DFT results

r2SCAN meta-GGA predicts that Y2OS2 (No. 14) has an enthalpy of formation of -3.0 eV atom⁻¹.
HSE06 hybrid DFT gives InZn2CuS4 (No. 115) an enthalpy of formation of -0.7 eV atom⁻¹.
r²SCAN+rVV10 gives Lu2LiKTe4 (No. 166) an enthalpy of formation of -1.5 eV atom⁻¹.
r²SCAN+rVV10 predicts that BiMgNa (No. 129) has an enthalpy of formation of -0.5 eV atom⁻¹.